First-principles data

[PBE+D3(BJ)] CdSn₅O₆ in Pm, no. 6, freestanding sheet, 1L nanosheet: mean distance to the nearest neighbour = 2.180 Å, height between the outermost atoms = 2.381 Å, lattice constant a = 4.181 Å, lattice constant b = 10.75 Å
[PBEsol] β-ZrSi in Cmcm, (010) surface, 9.9 Å film: mean distance to the nearest neighbour = 2.639 Å, distance between the film's outermost nuclei = 7.406 Å, shortest distance between two atoms = 2.602 Å
[PBEsol] CrIBr₂, freestanding sheet: mean distance to the nearest neighbour = 2.531 Å, height between the outermost atoms = 3.228 Å, lattice constant a = 6.525 Å, lattice constant b = 11.09 Å, mean distance from I to its 2 nearest neighbours = 2.671 Å, mean distance from Br to its 2 nearest neighbours = 2.488 Å
[PBEsol] PdSb₂ (palladium diantimonide) in Pa3̄, no. 205, (0 0 1) face, slab thickness = 12.9 Å: mean distance to the nearest neighbour = 2.617 Å, distance between the film's outermost nuclei = 10.90 Å, shortest distance between two atoms = 2.594 Å
[PBE+D3(BJ)] W₄SeTe₇ in Pm, no. 6, freestanding sheet, 2-layer slab: mean distance to the nearest neighbour = 2.716 Å, height between the outermost atoms = 24.37 Å, mean spacing of the layers = 13.57 Å
[PBEsol] Ti₄CdAlC₂ in P6̄m2, no. 187, (112̄0) face, slab thickness = 7.6 Å: mean distance to the nearest neighbour = 2.228 Å, distance between the film's outermost nuclei = 5.976 Å, shortest distance between two atoms = 1.965 Å
[PBE] orthorhombic PtSi in Pnma, (010) surface, 5.5 Å film: mean distance to the nearest neighbour = 2.397 Å, distance between the film's outermost nuclei = 3.502 Å, shortest distance between two atoms = 2.383 Å
[PBE+D3(BJ)] ZrSSe in R3m, no. 160, freestanding sheet, 1L nanosheet: mean distance to the nearest neighbour = 2.617 Å, height between the outermost atoms = 3.262 Å, lattice constant a = 3.597 Å